First-principles data

Compound	Symmetry	Case	Functional	Result
Zr2CSe MAX phase	P63/mmc	(10-10) surface	r2SCAN+rVV10	surface energy γ 1.92 J/m²
orthorhombic PrAgAs2	Pnma	(411)-oriented surface	r²SCAN	E_ad of O using r²SCAN -0.107 eV; r²SCAN adsorption energy of OOH 2.63 eV; difference in adsorption energy (O minus OOH) at the r2SCAN level -2.74 eV
tetragonal CuGa2AsSe2	I-4m2	-	HSE06+D3	heat of formation -0.52 eV atom⁻¹
wakefieldite (yttrium orthovanadate)	-	-	r²SCAN	ε_∞ 3.96; lowest Γ-point optical vibrational wavenumber 93 cm^-1; max. Gamma-point phonon frequency (incl. LO/TO splitting) 967 cm^-1